crystal	space group	system	functional	result
YRh2B2	#70	on the lattice of CaRh2B2	r²SCAN	avg. NN distance rNN 2.227 Å; average distance from the Y site to its 18 nearest neighbors 3.163 Å
A15 V3Sn	Pm-3n	+1% biaxial strain in the (001) plane, other dimensions held	r²SCAN	avg. NN distance rNN 2.544 Å; d_min(Sn–first shell) 2.770 Å; longest Sn–neighbour distance in the first coordination sphere 2.781 Å
YPb2BiO6	#12	on the lattice of YPb2SbO6	r²SCAN	avg. NN distance rNN 2.176 Å; average distance from the Bi site to its 6 nearest neighbors 2.072 Å
MgGa2GeO6	R3	on the lattice of MgGa2SnO6	r²SCAN	avg. NN distance rNN 1.954 Å; average distance from the Ge site to its 6 nearest neighbors 1.942 Å
Hg5SSeTe3	R3m	+2% uniaxial strain along [0001], other dimensions held	r²SCAN	avg. NN distance rNN 2.728 Å; d_min(S–first shell) 2.570 Å; longest S–neighbour distance in the first coordination sphere 2.704 Å
SrCaSn2O6	#26	on the lattice of SrCaPb2O6	r²SCAN	avg. NN distance rNN 2.200 Å; average distance from the Sn site to its 6 nearest neighbors 2.130 Å
SrPt3Al2	P6/mmm	on the lattice of LaPt3Al2	GGA-PBEsol	avg. NN distance rNN 2.665 Å; average distance from the Sr site to its 18 nearest neighbors 3.360 Å
Sr2Ta2O7 (strontium pyrotantalate)	#63	+3.38% shear strain between [100] and [001]	r²SCAN	avg. NN distance rNN 2.039 Å; d_min(Sr–first shell) 2.451 Å; longest Sr–neighbour distance in the first coordination sphere 2.874 Å